First-principles data

Sc4CoPd2Ag (R-3m) / r²SCAN / elastic constant (C11) 164 GPa / elastic constant (C12) 80.0 GPa / elastic constant (C13) 74.4 GPa / elastic constant (C33) 161 GPa / elastic constant (C44) 42.4 GPa / elastic constant (C14) -4.0 GPa
Pb2CeMnO6 (lead cerium manganese oxide) (C2/m) / r2SCAN+U / hole mass (at 11° from the normal to the bc plane) 0.62 m_e / hole mass (at 11° from c) 0.82 m_e / hole mass (along b) 1.0 m_e
Cs2MnVBr6 (cesium manganese vanadium bromide) (Fm-3m) / r2SCAN+U+rVV10 / electrons per atom (filled shells, Br 4p) 5.6 / band centre from the valence band top (filled shells, Br 4p) -2.53 eV
CsMgH3 (cesium magnesium hydride) (Pmmn) / r²SCAN / distance to the next valence band 0.09 eV